crystal & space group & case & functional & calculated minimum vertical band gap [eV] \\
\hline
tetragonal As2 B1 Ga1 & P-4m2, no. 115 & in the unit cell of GaBP$_2$ & r²SCAN+D4 & 0.637 \\